We ran PBEsol on HSE06 geometries on manganese at the tin position in rutile SnO2 (charge 0, spin 3/2, about D2h symmetry, nucleus: Sn with 6 O at 2.05 to 2.08 Å, 3.15 Å from the atom with the most spin, mean of 2 alike) (remark: the isotropic part lacks core polarization) and found that its isotropic ¹¹⁹Sn hyperfine coupling a is -135 MHz and its axial ¹¹⁹Sn hyperfine coupling b (A∥ = a + 2b) is -3.58 MHz.